Within PBEsol, TaNbMo2Co8 (P3m1) (under uniaxial strain of +2% in the [1-100] direction) is found to have a density of states N(E) averaged over approximately EF ± 0.4 eV of 1.482 states/eV per atom, a spin polarization P close to the Fermi level of -5.61 %, a maximum local spin moment of 0.556 Bohr magnetons, an E(ε) − E(0) of 5.388 meV atom⁻¹ and an applied uniaxial stress (σ > 0 for tension) of 6.917 GPa.
TaW2MoS8 (P-6m2) was studied in LDA, where its density of states N(E) averaged over approximately EF ± 0.4 eV equals 0.168 states/eV per atom.
CoIrNi2Si8 (R-3m) was studied in PBEsol, where its density of states N(E) averaged over approximately EF ± 0.4 eV equals 0.208 states/eV per atom.
Within PBE+D3(BJ), W2SnReS8 (P3m1) is found to have a density of states N(E) averaged over approximately EF ± 0.4 eV of 0.253 states/eV per atom.
Zr3TiN2 (Pm) (+2.4% biaxial strain parallel to (010)) was studied in rev-vdW-DF2, where its density of states N(E) averaged over approximately EF ± 0.4 eV equals 0.548 states/eV per atom.
Within PBEsol, HfTiCu2Ge2 (Cmmm) is found to have a density of states N(E) averaged over approximately EF ± 0.4 eV of 0.370 states/eV per atom and an energy relative to the I4mm ordering of 0.434 meV atom⁻¹.
Within r²SCAN, tungsten trisulfide (P6/mmm) is found to have a density of states N(E) averaged over approximately EF ± 0.4 eV of 0.477 states/eV per atom.
Zr6CN5 (C2/m) (+1.5% biaxial strain parallel to (010)) was studied in LDA, where its density of states N(E) averaged over approximately EF ± 0.4 eV equals 0.304 states/eV per atom.
Hf5NbN6 (P-3m1) (-0.5% biaxial strain parallel to (0001)) was studied in PBEsol, where its density of states N(E) averaged over approximately EF ± 0.4 eV equals 0.316 states/eV per atom.
Within SCAN, NbZr3O8 (Pmm2) (remark: doubtful) is found to have a density of states N(E) averaged over approximately EF ± 0.4 eV of 0.305 states/eV per atom.
Within PBEsol, Mg2Mn3AlSe8 (R-3m) is found to have a density of states N(E) averaged over approximately EF ± 0.4 eV of 0.401 states/eV per atom, a spin polarization P close to the Fermi level of 49.37 % and a maximum local spin moment of 3.705 Bohr magnetons.
Li2PdO2 (C2/m) was studied in r²SCAN, where its density of states N(E) averaged over approximately EF ± 0.4 eV equals 0.488 states/eV per atom.
Within PBEsol, TiMo4Cr3N8 (P3m1) (-3% biaxial strain in the (0001) plane) is found to have a density of states N(E) averaged over approximately EF ± 0.4 eV of 0.486 states/eV per atom, an E(ε) − E(0) of 39.22 meV atom⁻¹ and an average in-plane stress (tensile positive) of -24.10 GPa.
Fe3Co2Ni (P2/m) ((100) in-plane biaxial strain of +2%, no out-of-plane cell relaxation) was studied in PBE, where its density of states N(E) averaged over approximately EF ± 0.4 eV equals 0.888 states/eV per atom, its spin polarization P close to the Fermi level equals -64.71 %, its maximum local spin moment equals 2.818 Bohr magnetons and its average in-plane stress (tensile positive) equals 7.657 GPa.
TaW2PtSe8 (P-6m2) was studied in PBE+D3(BJ), where its density of states N(E) averaged over approximately EF ± 0.4 eV equals 0.405 states/eV per atom.
Within PBE, TaNbN2 (P-6) (under uniaxial strain of -4.5% in the [0001] direction) is found to have a density of states N(E) averaged over approximately EF ± 0.4 eV of 0.117 states/eV per atom, an E(ε) − E(0) of 46.89 meV atom⁻¹ and an applied uniaxial stress (σ > 0 for tension) of -29.75 GPa.
Within PBEsol, Ta2MoReS8 (Cm) (-1.2% biaxial strain parallel to (100)) (remark: doubtful) is found to have a density of states N(E) averaged over approximately EF ± 0.4 eV of 0.246 states/eV per atom.
In the lab, NiCr2S4 (monoclinic, C2/m) shows an ordered moment of 2 μB (for Cr, neutron diffraction). Within LDA (VWN), NiCr2S4 (Fd-3m) is found to have a density of states N(E) averaged over approximately EF ± 0.4 eV of 0.575 states/eV per atom, a spin polarization P close to the Fermi level of 52.92 % and a maximum local spin moment of 2.317 Bohr magnetons.
Ba3HfNb2O9 (P4/mmm) was studied in PBEsol, where its density of states N(E) averaged over approximately EF ± 0.4 eV equals 0.170 states/eV per atom.
Within r²SCAN, Nb4SeTe7 (Pm) (remark: doubtful) is found to have a density of states N(E) averaged over approximately EF ± 0.4 eV of 0.682 states/eV per atom.
AgInPBr (P2/m) (at 3 GPa) was studied in LDA, where its density of states N(E) averaged over approximately EF ± 0.4 eV equals 0.281 states/eV per atom.
Within LDA, MoAl5 (P6322) is found to have a density of states N(E) averaged over approximately EF ± 0.4 eV of 0.199 states/eV per atom.
Within WC, LiCo6P4 (P-6m2) is found to have a density of states N(E) averaged over approximately EF ± 0.4 eV of 0.592 states/eV per atom.
Within LDA, TiMn2 Laves phase is found to have a density of states N(E) averaged over approximately EF ± 0.4 eV of 1.262 states/eV per atom.